TaRuO4 in Cmmm by GGA-PBE → D_calc 8.304 g/cm^3, mean nearest-neighbour distance 2.011 Å, lattice parameter a 6.682 Å, cell length b 6.734 Å, lattice constant c 3.075 Å, avg. NN distance at the Ru site (6 neighbors) 2.049 Å
Gd3Rh2Ga2 in Pbcm by PBE+U → atomic volume 21.8 Å3/atom
SrInGe in Pnma by GGA-PBEsol → D_calc 5.818 g/cm^3, mean nearest-neighbour distance 2.950 Å, lattice parameter a 7.500 Å, cell length b 4.486 Å, lattice constant c 9.334 Å, avg. NN distance at the Ge site (9 neighbors) 3.133 Å
CoPtNi2Si4 in Pm by rSCAN → electronic DOS in a window of about ±0.2 eV centered on the Fermi energy 0.264 states/eV per atom
Ta3VS10 in P4mm by GGA-PBEsol → computed energy band gap 0.00 eV
Mg2CdZnO4 in C2/m, +2% biaxial strain in the (100) plane by GGA-PBEsol → lattice parameter a 10.56 Å, cell length b 6.329 Å, lattice constant c 7.726 Å, D_calc 5.602 g/cm^3, mean nearest-neighbour distance 2.149 Å, minimum distance from Mg to its nearest neighbors 2.166 Å
SnPb3C2Ge2 in Pmm2 by MACE-MPA-0 (machine-learned potential) (remark: without LO-TO splitting) → ω_max(Γ) 401 cm-1
LaYLu2O6 in P-3m1 by MACE-MPA-0 (machine-learned potential) → atomic volume 15.5 Å3/atom
YAl3O6 in R3 by SevenNet-0 (machine-learned potential) → atomic volume 9.9 Å3/atom
ZrSiP2I2 in Pm, at 0.5 GPa by r²SCAN → computed energy band gap 0.21 eV
CuV2Se4 in Fd-3m by LDA (remark: not the ground state) → formation energy from the elements -0.54 eV atom⁻¹
Be15Zr6Ni8 in Fm-3m by GGA-PBE → magnetic moment 0.00 μ_B/atom
HfTaC2 in P4/mmm, at 5 GPa by GGA-PBE → volume strain ε_V -1.700 %
HfGe3Si2N8 in Pm by GGA-PBEsol → atomic volume 12.4 Å3/atom
Ag9InSnSb in P4mm by GGA-PBE → formation energy from the elements -0.01 eV atom⁻¹
VW3 in Cmmm, +2.4% biaxial strain in the (010) plane by r²SCAN → lowest optical phonon frequency at Γ (imaginary shown as negative) 86.33 cm-1
K5Sr2As3 in I4/mmm by GGA-PBEsol (remark: doubtful: it includes the strain energy of another functional's geometry) → formation energy from the elements -0.67 eV atom⁻¹
ScIn2AlN4 in C2/m by LDA (remark: doubtful: it includes the strain energy of another functional's geometry) → formation energy from the elements -0.90 eV atom⁻¹
In2Si2O7 in C2/m by GGA-PBEsol → computed energy band gap 2.64 eV
SrVBi2 in I4/mmm, -0.5% biaxial strain in the (001) plane by GGA-PBEsol → lattice parameter a 4.523 Å, lattice constant c 22.55 Å, D_calc 8.014 g/cm^3, mean nearest-neighbour distance 3.069 Å, minimum distance from Bi to its nearest neighbors 2.809 Å, longest Bi–neighbour distance in the first coordination sphere 3.483 Å
SnGe3O8 in Immm by GGA-PBEsol → lattice parameter a 5.948 Å, cell length b 6.345 Å, lattice constant c 6.444 Å, D_calc 6.345 g/cm^3, mean nearest-neighbour distance 1.906 Å
platinum disulfide in P6_3mc, lattice parameters set to SnS2 values by HSE06@PBE → computed energy band gap 1.72 eV; vs measured: unstrained PtS2 (P-3m1): band gap 0.95 eV (layer-type structure)
FeB-type TiSi in Pnma, +3% uniaxial strain along [001], other dimensions held by GGA-PBE → mean nearest-neighbour distance 2.510 Å, minimum distance from Ti to its nearest neighbors 2.593 Å, longest Ti–neighbour distance in the first coordination sphere 2.805 Å
CdCu3S4 in P3m1 by PET-OMat-S (machine-learned potential) → lowest optical phonon frequency at Γ (imaginary shown as negative) 32.46 cm-1